Calculated properties

GGA-PBE predicts that ordered Zn0.5Cd0.5Bi2O6 (Pm, monoclinic) (remark: doubtful: the gap is so narrow that the bands may be crossed or inverted) has a calculated band gap of 0.05 eV.

r2SCAN+rVV10 gives SiC (P-6m2) (+2.4% biaxial strain in the (0001) plane) a calculated band gap of 1.81 eV. In the lab, unstrained SiC (4H, P63mc) shows a band gap of 3.26 eV (300 K).

r2SCAN+rVV10 predicts that PbSnBa2O6 (Fm-3m, cubic) has a calculated band gap of 0.00 eV.

PBE+D3(BJ) gives SbTaS2Se2 (P-6m2, hexagonal) (uniaxial ε_[11-20] = +1%, ε_⊥ = 0) a calculated band gap of 0.00 eV.

HSE06@PBE gives WMoO6 (P4mm) a calculated band gap of 1.80 eV.

HSE gives ordered Sr0.5Ca0.5TiO3 (I-42m, tetragonal) a calculated band gap of 3.61 eV.

DFT-LDA gives WS2 (P63/mmc, hexagonal) ((0001) in-plane biaxial strain of +1.2%) a calculated band gap of 0.79 eV. Measurements on unstrained WS2 (P63/mmc) find a band gap of 1.32 eV (indirect, bulk).

DFT-LDA predicts that HfWSe4 (P3m1, trigonal) has a calculated band gap of 0.00 eV.

GW (G₀W₀@PBE) gives tetragonal perovskite TiPbO3 a calculated band gap of 3.49 eV.

LDA (VWN) gives PtSnTaS6 (P3m1, trigonal) a calculated band gap of 0.00 eV.

GGA-PBEsol predicts that Cd6S3SeTe2 (P3m1) (+3% biaxial strain in the (11-20) plane, other dimensions held) has a calculated band gap of 0.00 eV.

rSCAN predicts that SnMg3Si2N6 (P31m, trigonal) ((11-20) in-plane biaxial strain of +1%) has a calculated band gap of 0.65 eV.